First-principles data

At the SevenNet-0 (machine-learned potential) level, TiNi3Ge2 (space group P6_3/mmc, No. 194) shows an elastic stiffness coefficient c44 of 19.38 GPa, a ν (Hill average) of 0.425, a speed of sound (longitudinal, polycrystalline) of 4.996 km s⁻¹, a polycrystalline transverse sound velocity of 1.799 km s⁻¹ and a θD from the mean sound velocity of 259.2 K.
According to PET-MAD-S 1.6 (machine-learned potential), TaW7 (space group P4/mmm, No. 123) has an elastic stiffness coefficient c44 of 119.3 GPa, a ν (Hill average) of 0.272, a speed of sound (longitudinal, polycrystalline) of 4.485 km s⁻¹, a polycrystalline transverse sound velocity of 2.509 km s⁻¹ and a θD from the mean sound velocity of 328.9 K.